{"compound": "pristine m-HfO2(001)", "system": "ordered monolayer of the carboxylic acid C12H22O2 (R-COOH → RCOO* + H*, R = undec-10-enyl, H* on a surface anion), molecular coverage 3.79 nm⁻², 1 per periodic cell", "method": "BEEF-vdW on rev-vdW-DF2 geometries", "remark": "not checked against measurements; the surface may rebuild to a lower form; includes a rearrangement of the surface", "energy of reaction per attached molecule starting from the unfunctionalised substrate and the gas (negative if downhill) [eV]": -2.39}
{"compound": "bare (110) surface of NiAl", "system": "ordered monolayer of the phosphonic acid C7H9O3P (R-PO(OH)2 → RPO3H* + ½ H2, R = benzyl), molecular coverage 4.33 nm⁻², 2 per periodic cell", "method": "BEEF-vdW on rev-vdW-DF2 geometries", "remark": "not checked against measurements", "energy of reaction per attached molecule starting from the unfunctionalised substrate and the gas (negative if downhill) [eV]": -2.18, "Φ_bare [eV]": 4.89}
{"compound": "bare (110)-oriented tantalum surface", "system": "ordered monolayer of the alkyne C20H38 (R-C≡CH → RCC* + ½ H2, R = octadecyl), molecular coverage 4.35 nm⁻², 1 per periodic cell", "method": "optB88-vdW on rev-vdW-DF2 geometries", "remark": "not checked against measurements", "energy of reaction per attached molecule starting from the unfunctionalised substrate and the gas (negative if downhill) [eV]": -5.83}
{"compound": "bare rutile TiO2(110)", "system": "ordered monolayer of the amine C12H27N (R-NH2 → RNH2*, R = dodecyl), molecular coverage 5.23 nm⁻², 2 per periodic cell", "method": "r2SCAN+rVV10 on rev-vdW-DF2 geometries", "remark": "not checked against measurements; sensitive to the slab's thickness; not every molecule is bonded to the surface", "energy of reaction per attached molecule starting from the unfunctionalised substrate and the gas (negative if downhill) [eV]": -1.97}
{"compound": "bare (10-10) surface of GaN", "system": "ordered monolayer of the thiol C4H10S (R-SH → RS* + H*, R = butyl, H* on a surface anion), molecular coverage 2.43 nm⁻², 2 per periodic cell", "method": "rev-vdW-DF2", "remark": "not checked against measurements", "energy of reaction per attached molecule starting from the unfunctionalised substrate and the gas (negative if downhill) [eV]": -3.00, "monolayer formation energy per unit area from the uncoated surface and the gas (negative if favourable) [eV/nm²]": -7.3}
{"compound": "bare AlN(10-10)", "system": "ordered monolayer of the phosphonic acid C6H2F5O3P (R-PO(OH)2 → RPO3H* + H*, R = pentafluorophenyl, H* on a surface anion), 4.32 molecules per nm², 2 per cell", "method": "BEEF-vdW on rev-vdW-DF2 geometries", "remark": "not checked against measurements; protons moved, so the layer isn't quite the equation's product; the molecules pull a cation off the surface, and may etch it", "energy of reaction per attached molecule starting from the unfunctionalised substrate and the gas (negative if downhill) [eV]": -5.34}
{"compound": "bare Al(111)", "system": "ordered monolayer of the phosphonic acid C6H7O3P (R-PO(OH)2 → RPO3* + H2, R = phenyl), 4.84 molecules per nm², 2 per cell", "method": "rev-vdW-DF2", "remark": "not checked against measurements; a thicker slab binds a little more weakly; the molecules pull a cation off the surface, and may etch it", "energy of reaction per attached molecule starting from the unfunctionalised substrate and the gas (negative if downhill) [eV]": -4.20, "monolayer formation energy per unit area from the uncoated surface and the gas (negative if favourable) [eV/nm²]": -20.3}
{"compound": "bare (0001)-oriented ruthenium surface", "system": "ordered monolayer of the phosphonic acid C18H39O3P (R-PO(OH)2 → RPO3H* + ½ H2, R = octadecyl), molecular coverage 3.97 nm⁻², 1 per periodic cell", "method": "r2SCAN+rVV10 on rev-vdW-DF2 geometries", "remark": "not checked against measurements", "energy of reaction per attached molecule starting from the unfunctionalised substrate and the gas (negative if downhill) [eV]": -3.83, "Φ_bare [eV]": 5.17}
{"compound": "bare (0001)-oriented cobalt surface", "system": "ordered monolayer of the amine C10H6F17N (R-NH2 → RNH2*, R = 1H,1H,2H,2H-perfluorodecyl), molecular coverage 3.17 nm⁻², 1 per periodic cell", "method": "optB88-vdW on rev-vdW-DF2 geometries", "remark": "not checked against measurements", "energy of reaction per attached molecule starting from the unfunctionalised substrate and the gas (negative if downhill) [eV]": -2.13}
{"compound": "bare (110)-oriented niobium surface", "system": "ordered monolayer of the carboxylic acid C9H18O2 (R-COOH → RCOO* + ½ H2, R = octyl), molecular coverage 4.34 nm⁻², 1 per periodic cell", "method": "BEEF-vdW on rev-vdW-DF2 geometries", "remark": "not checked against measurements; a carboxylate has bent over, and binds through its carbon too", "energy of reaction per attached molecule starting from the unfunctionalised substrate and the gas (negative if downhill) [eV]": -3.12}
{"compound": "bare Ag(111)", "system": "ordered monolayer of the amine C12H27N (R-NH2 → RNH2*, R = dodecyl), 5.56 molecules per nm², 2 per cell", "method": "optB88-vdW on rev-vdW-DF2 geometries", "remark": "not checked against measurements; not every molecule is bonded to the surface", "energy of reaction per attached molecule starting from the unfunctionalised substrate and the gas (negative if downhill) [eV]": -1.95}
{"compound": "clean wz-ZnO(10-10) surface", "system": "ordered monolayer of the carboxylic acid C13H26O2 (R-COOH → RCOO* + H*, R = dodecyl, H* on a surface anion), molecular coverage 3.98 nm⁻², 2 per periodic cell", "method": "optB88-vdW on rev-vdW-DF2 geometries", "remark": "not checked against measurements", "energy of reaction per attached molecule starting from the unfunctionalised substrate and the gas (negative if downhill) [eV]": -3.49}
{"compound": "bare (111)-oriented platinum surface", "system": "ordered monolayer of the carboxylic acid C7H6O2 (R-COOH → RCOO* + ½ H2, R = phenyl), molecular coverage 3.75 nm⁻², 1 per periodic cell", "method": "rev-vdW-DF2", "remark": "not checked against measurements", "energy of reaction per attached molecule starting from the unfunctionalised substrate and the gas (negative if downhill) [eV]": -0.51, "monolayer formation energy per unit area from the uncoated surface and the gas (negative if favourable) [eV/nm²]": -1.9, "Φ_bare [eV]": 5.98}
{"compound": "pristine (001) surface of β-Mo2N", "system": "ordered monolayer of the phosphonic acid C6H7O3P (R-PO(OH)2 → RPO3H* + ½ H2, R = phenyl), molecular coverage 3.69 nm⁻², 2 per periodic cell", "method": "optB88-vdW on rev-vdW-DF2 geometries", "remark": "not checked against measurements; r2SCAN+rVV10's magnetism here may be an artefact; the uncoated surface has a lower, rebuilt form; protons moved, so the layer isn't quite the equation's product", "energy of reaction per attached molecule starting from the unfunctionalised substrate and the gas (negative if downhill) [eV]": -3.85}
{"compound": "bare (110)-oriented tungsten surface", "system": "ordered monolayer of the phosphonic acid C18H39O3P (R-PO(OH)2 → RPO3H* + ½ H2, R = octadecyl), molecular coverage 4.04 nm⁻², 2 per periodic cell", "method": "BEEF-vdW on rev-vdW-DF2 geometries", "remark": "not checked against measurements", "energy of reaction per attached molecule starting from the unfunctionalised substrate and the gas (negative if downhill) [eV]": -3.43, "Φ_bare [eV]": 5.07}
{"compound": "bare (100) surface of TiN", "system": "ordered monolayer of the phosphonic acid C6H6F9O3P (R-PO(OH)2 → RPO3H* + ½ H2, R = 1H,1H,2H,2H-perfluorohexyl), molecular coverage 3.2 nm⁻², 2 per periodic cell", "method": "r2SCAN+rVV10 on rev-vdW-DF2 geometries", "remark": "not checked against measurements", "energy of reaction per attached molecule starting from the unfunctionalised substrate and the gas (negative if downhill) [eV]": -3.82, "Φ_bare [eV]": 2.79}
{"compound": "Ta-terminated (0001) face of θ-TaN", "system": "ordered monolayer of the thiol C6H6S (R-SH → RS* + ½ H2, R = phenyl), molecular coverage 3.36 nm⁻², 1 per periodic cell", "method": "optB88-vdW on rev-vdW-DF2 geometries", "remark": "not checked against measurements; the uncoated surface has a lower, rebuilt form; a ring has leant over, and binds through its carbons", "energy of reaction per attached molecule starting from the unfunctionalised substrate and the gas (negative if downhill) [eV]": -3.81}
{"compound": "bare (0001)-oriented rhenium surface", "system": "ordered monolayer of the carboxylic acid C9H18O2 (R-COOH → RCOO* + ½ H2, R = octyl), molecular coverage 4.36 nm⁻², 2 per periodic cell", "method": "r2SCAN+rVV10 on rev-vdW-DF2 geometries", "remark": "not checked against measurements", "energy of reaction per attached molecule starting from the unfunctionalised substrate and the gas (negative if downhill) [eV]": -2.21, "Φ_bare [eV]": 5.17}
{"compound": "bare (111)-oriented nickel surface", "system": "ordered monolayer of the phosphonic acid C12H24F3O3P (R-PO(OH)2 → RPO3H* + ½ H2, R = 12,12,12-trifluorododecyl), molecular coverage 3.21 nm⁻², 1 per periodic cell", "method": "BEEF-vdW on rev-vdW-DF2 geometries", "remark": "not checked against measurements", "energy of reaction per attached molecule starting from the unfunctionalised substrate and the gas (negative if downhill) [eV]": -1.90, "Φ_bare [eV]": 5.28}
{"compound": "bare Rh(111)", "system": "ordered monolayer of the carboxylic acid C9H18O2 (R-COOH → RCOO* + ½ H2, R = octyl), 4.6 molecules per nm², 2 per cell", "method": "r2SCAN+rVV10 on rev-vdW-DF2 geometries", "remark": "not checked against measurements", "energy of reaction per attached molecule starting from the unfunctionalised substrate and the gas (negative if downhill) [eV]": -1.64, "Φ_bare [eV]": 5.25}
{"compound": "bare CoSi2(111), ending in a Si-Co-Si trilayer", "system": "ordered monolayer of the phosphonic acid C6H7O3P (R-PO(OH)2 → RPO3H* + ½ H2, R = phenyl), molecular coverage 3.28 nm⁻², 2 per periodic cell", "method": "optB88-vdW on rev-vdW-DF2 geometries", "remark": "not checked against measurements; a proton has passed between the heads, so the equation gives their average form", "energy of reaction per attached molecule starting from the unfunctionalised substrate and the gas (negative if downhill) [eV]": -2.41}
{"compound": "bare (100) surface of MgO", "system": "ordered monolayer of the sulfonic acid C12H26O3S (R-SO3H → RSO3* + H*, R = dodecyl, H* on a surface anion), molecular coverage 3.25 nm⁻², 2 per periodic cell", "method": "rev-vdW-DF2", "remark": "not checked against measurements", "energy of reaction per attached molecule starting from the unfunctionalised substrate and the gas (negative if downhill) [eV]": -2.89, "monolayer formation energy per unit area from the uncoated surface and the gas (negative if favourable) [eV/nm²]": -9.4}
{"compound": "bare (111)-oriented gold surface", "system": "ordered monolayer of the alkyne C14H26 (R-C≡CH → RCC* + ½ H2, R = dodecyl), molecular coverage 5.49 nm⁻², 2 per periodic cell", "method": "optB88-vdW on rev-vdW-DF2 geometries", "remark": "not checked against measurements; without the herringbone reconstruction", "energy of reaction per attached molecule starting from the unfunctionalised substrate and the gas (negative if downhill) [eV]": -1.10}
{"compound": "H-terminated (111) face of diamond, one H on every top C atom", "system": "ordered monolayer of the alkene C10H20 (C-H* + R-CH=CH2 → C-CH2CH2R*, R = octyl), molecular coverage 4.56 nm⁻², 1 per periodic cell", "method": "BEEF-vdW on rev-vdW-DF2 geometries", "remark": "not checked against measurements", "energy of reaction per attached molecule starting from the unfunctionalised substrate and the gas (negative if downhill) [eV]": -0.41}